Calculated properties

Si(111), with one Cl on each top Si atom, then modified (Cl replaced by F: 0.9 per nm²), recoil ejection of SiF from the surface, kick along the outward normal to the group SiF as a whole, which has 3 Si-Si bonds to the surface and whose Si lies 2.07 Å below the highest atom, 1.15 nm² cell at 0 K / PBEsol on r²SCAN geometries (remark: the same calculation in r2SCAN missed its lab check on differences between elements' cohesive energies) / frozen-fragment dissociation energy for loss of neutral SiF: 5.97 eV
bare AlN(10-10), surface Al atom (bonded to 3 N, and to As of the adsorbate; level with the adsorbate-free surface's top heavy atom; one of 2 alike) beside reacted AsH3 (split into AsH2 (on Al) and H (on N)), coverage 1.08 per nm² / r²SCAN on r²SCAN+rVV10 geometries (remark: other products may be lower) / Bader charge on Al in the ground state: 2.34 e / QTAIM charge of Al in the presence of the core hole, including the hole's charge: 2.33 e
amorphous In-Ga-Zn oxide (In:Ga:Zn = 1:4:1), O atom (neighbours Ga at 1.90 Å (which has 4 O), Ga at 1.93 Å (5 O), Ga at 2.01 Å (5 O), Zn at 2.05 Å (4 O); 2.34 Å from the defect) at an O vacancy (charge 0; the missing O was bonded to 1 In, 1 Ga and 2 Zn; nearest metals Zn at 1.7 Å, In at 1.7 Å, Zn at 1.8 Å, Ga at 2.4 Å and Ga at 3.6 Å) / HSE06 ΔSCF on r²SCAN geometries (remark: not checked against measurements; a learned potential made the glass) / oxygen 1s core-level binding energy minus its mean value in the film without defects: 0.85 eV
glassy Ga2O3, O atom (bonded to 3 Ga; 2.88 Å from the defect) at interstitial H (charge +1; as a hydroxyl; nearest metals Ga at 2.3 Å, Ga at 2.6 Å, Ga at 2.7 Å, Ga at 2.7 Å and Ga at 2.9 Å) / DFT (r2SCAN) (remark: not checked against measurements; a learned potential made the glass; without the cell's charged background, about 0.2 eV higher per unit of positive charge; with the core hole its sign may differ) / initial-state O 1s core-level binding energy shift relative to the O average in the defect-free film: 0.04 eV / initial-state O 1s core-level binding energy shift relative to the same atom in the defect-free structure: 0.38 eV
Si3H8_ad + I_ad → SiH3SiH2SiH2_ad + HI_ad on HfSi(210) (Si-terminated, b < c < a) / RPBE//rev-vdW-DF2 (remark: not checked against measurements; an adsorbate has partly split) / ΔE_rxn (species adsorbed separately): 0.97 eV
β-Si3N4(0001) terminated with 6.0 NH2/nm² and 6.0 NH/nm², etch step (*N)2(*NH)SiF + HF(g) + H2O(g) → (*N)(*NH)SiF2 + *NH + H2O(g) (HF breaking the Si-N back bond (to *N), with H2O as the proton's relay), 1.50 nm² supercell / RPBE//r²SCAN+rVV10 (remark: not checked against measurements; a better way to the gas may need less) / desorption energy of the product molecule: 0.18 eV
cyclo[CCH(O)CH2CH2CCHCHCH2]* + * → cyclo[CCH(O)CH2CH2CCHCHCH]* + H* over Rh(100) / RPBE//rev-vdW-DF2 / forward barrier Ea,fwd, referenced to the adsorbed reactant: 0.59 eV
Mg-substituted wurtzite ZnS (50% cation-site substitution), stress-free, Zn24Mg24S48 SQS supercell, one configuration, monodomain / DFT (r2SCAN) (remark: not checked against measurements) / piezoelectric coefficient e33: 0.41 C/m² / piezoelectric coefficient e31: -0.21 C/m² / piezoelectric coefficient e15: -0.16 C/m² / thin-film piezoelectric stress constant e31,f (clamped): -0.37 C/m²
adsorbate-free GaAs(110), reaction N2H4 → NHNH2* + H* (dissociative adsorption), 1.35 nm² supercell / transition-state theory on RPBE//r²SCAN+rVV10 (remark: r2SCAN+rVV10 missed its lab check on barriers) / log₁₀ of the rate of crossing the barrier from the gas, per free site, in s⁻¹, at p = 1 Torr and T = 300 °C: -9.8 / log₁₀ of the rate of crossing the barrier from the gas, per free site, in s⁻¹, at p = 1 Torr and T = 400 °C: -8.2 / log₁₀ of the first-order rate constant for reaction from the adsorbed state, in s⁻¹, at 100 °C: -12.4 / log₁₀ of the first-order rate constant for reaction from the adsorbed state, in s⁻¹, at 200 °C: -7.3 / log₁₀ of the first-order rate constant for reaction from the adsorbed state, in s⁻¹, at 300 °C: -3.9 / log₁₀ of the first-order rate constant for reaction from the adsorbed state, in s⁻¹, at 400 °C: -1.6
BSG (Si30B8O72, B:Si = 4:15), one CO2 molecule, at one cell's bottleneck, in a ring of 9 Si, 1 B and 10 O atoms, centred 1.81 Å from the nearest atom of the undisturbed glass, closest contact C to O 2.49 Å / r²SCAN+rVV10 (remark: not checked against measurements; the glass is a bond-switching model) / energy barrier for permeation from the gas phase to the highest saddle point on the most favourable path through the glass: 0.53 eV / energy barrier for diffusion along the easiest path through the glass (highest point minus lowest-energy site): 1.06 eV / ZPE-corrected minus uncorrected permeation barrier: 0.04 eV
WC [P-6m2], WC-type structure, in biaxial tension in (10-10), equal strains in the plane, free along its normal / DFT (r2SCAN) (remark: past the first instability in r2SCAN) / mean in-plane Cauchy stress at a biaxial strain of 12%: 65.9 GPa / mean in-plane Cauchy stress at a biaxial strain of 14%: 68.9 GPa / mean in-plane Cauchy stress at a biaxial strain of 16%: 69.5 GPa / mean in-plane Cauchy stress at a biaxial strain of 17%: 69.1 GPa / mean in-plane Cauchy stress at a biaxial strain of 18%: 65.3 GPa
the reaction CHCHCHCHCHCCHCH* → CHCHCHCHCCHCH* + CH* on Al/Cu-terminated η2-CuAl(001) (axes b < c < a) / optB88-vdW//rev-vdW-DF2 (remark: the same calculation in rev-vdW-DF2 missed its lab check) / forward barrier Ea,fwd, referenced to the adsorbed reactant: 1.66 eV
amorphous Ga-Zn-O with Ga:Zn = 2:1, Zn atom (neighbours O at 1.92, 1.95, 1.95 and 1.96 Å; nearest metal Zn at 2.78 Å), pristine structure from quench run 7 / HSE06 ΔSCF on r²SCAN geometries (remark: not checked against measurements; a learned potential made the glass) / zinc 2p core-level binding energy minus its mean value in the film without defects: 0.08 eV
amorphous In-Zn-O with In:Zn = 2:1, O atom (bonded to 3 In and 1 Zn; 3.70 Å from the defect) at an O vacancy (charge 0; the missing O was bonded to 4 In; nearest metals In at 1.4 Å, In at 2.0 Å, In at 2.4 Å, In at 2.8 Å and Zn at 3.7 Å) / HSE06 on r²SCAN geometries (remark: such values missed their lab check; a learned potential made the glass) / ¹⁷O NMR quadrupolar coupling parameter C_Q: 1.27 MHz
thermal ALD of Ru on Ru(10-11) from Ru(dmbd)(CO)3, then NH3, doses: 10 Pa for 2 s then 100 Pa for 10 s, with 5 s purges, dmbd: 2,3-dimethylbutadiene / a mean-field microkinetic model on optB88-vdW//rev-vdW-DF2 (worse than guessing on published processes) (remark: this model missed its lab check; the precursor already loosens a ligand as it lands; the model has no sink for the precursor's carbon, so any that stays limits growth) / onset temperature of the ALD window in a scan from 50 to 400 °C: 400 °C
Aurivillius-phase SrBi2Ta2O9 [Cmc21], Mg on Bi's site / DFT (r2SCAN) / nearest-neighbour Mg–O distance, charge state +1: 1.98 Å / off-center displacement of Mg (charge state +1): 0.48 Å